DFT results

1. BiRuFe2O6 [#146]: DFT (r2SCAN) (remark: doubtful: it includes the strain energy of another functional's geometry) formation energy -1.3 eV per atom
2. TaRuO4 [P21/c]: DFT (PBEsol) (remark: doubtful) formation energy -2.1 eV per atom
3. HfTiSiGe [#25]: PW91 (remark: doubtful: it includes the strain energy of another functional's geometry) formation energy -0.4 eV per atom
4. Ba3SrBi2O9 [#164]: SevenNet-0 (machine-learned potential) formation energy -2.0 eV per atom
5. Sr2MgWO6 [#127]: TPSS (remark: doubtful: it includes the strain energy of another functional's geometry) formation energy -2.6 eV per atom
6. Hf2PtZn [#99]: DFT (PBE) formation energy -0.6 eV per atom
7. CaCu2PbSe4 [#82]: DFT (PBEsol) formation energy -0.5 eV per atom
8. VMoN2 [#187]: DFT (r2SCAN) formation energy -0.9 eV per atom
9. CdZn6Se3Te4 [R3m]: PET-OMat-S (machine-learned potential) formation energy -0.5 eV per atom
10. PtAuPd2Zn4 [#47]: DFT (PBEsol) formation energy -0.5 eV per atom
11. LuBiSc2O6 [#123]: DFT (LDA) formation energy -2.8 eV per atom
12. Sr4ScNbSe8 [#12]: DFT (PBE) formation energy -1.5 eV per atom
13. Cu2S [Pn-3m]: PW91 (remark: doubtful: it includes the strain energy of another functional's geometry) formation energy -0.1 eV per atom; vs expt.: Cu2S (phase not stated): formation enthalpy -79.5 kJ/mol, or -0.275 eV/atom
14. Fe2Si [P63/mmc]: PET-OMat-S (machine-learned potential) formation energy -0.3 eV per atom; vs expt.: Fe2Si (phase not stated): formation enthalpy -77.9 kJ/mol
15. CdZnSSe [Pmm2]: DFT (PBE) formation energy -0.7 eV per atom
16. Ti5RuAl10 [#99]: DFT (r2SCAN) formation energy -0.5 eV per atom
17. LuNiZn [#62]: DFT (PBE) formation energy -0.5 eV per atom
18. WC-type MoN [P-6m2]: MACE-MPA-0 (machine-learned potential) formation energy -0.4 eV per atom; vs expt.: MoN (phase not stated): formation enthalpy -70 kJ/mol, or -0.363 eV/atom
19. Hf3VS8, 2D slab: DFT (PBEsol) formation energy -1.4 eV per atom
20. B5Sb3As2 [#44]: LAK (remark: doubtful: it includes the strain energy of another functional's geometry) formation energy 0.2 eV per atom
21. LaFeS3 [#221]: DFT (PBE) formation energy -1.1 eV per atom
22. SnGeSiN4 [#6]: DFT (r2SCAN) (remark: doubtful: it includes the strain energy of another functional's geometry) formation energy -0.4 eV per atom
23. Sc5GaN6 [#12]: optB86b-vdW (remark: doubtful: it includes the strain energy of another functional's geometry) formation energy -1.8 eV per atom
24. In2Ga4AlSb7 [#44]: DFT (PBEsol) formation energy -0.1 eV per atom
25. InNaO [P4/mmm]: DFT (r2SCAN) (remark: doubtful: it includes the strain energy of another functional's geometry) formation energy -1.0 eV per atom
26. SnBiSbTe4 [#119]: DFT (PBEsol) formation energy -0.1 eV per atom
27. GeC [#194]: PBE+D3(BJ) formation energy 0.9 eV per atom
28. In2GaAs3 [#8], Cm ordering: rSCAN (remark: doubtful: it includes the strain energy of another functional's geometry) formation energy -0.4 eV per atom
29. MoNb7N8 [#47]: DFT (PBEsol) formation energy -1.1 eV per atom
30. YTe [P63/mmc]: SCAN (remark: doubtful: it includes the strain energy of another functional's geometry) formation energy -1.5 eV per atom
31. 14H-SiC: PET-OMAD-S (machine-learned potential) formation energy -0.3 eV per atom; vs expt.: SiC (phase not stated): formation enthalpy -0.338 eV/atom (298 K)
32. TaZr2P3 [#139]: WC (remark: doubtful: it includes the strain energy of another functional's geometry) formation energy -1.1 eV per atom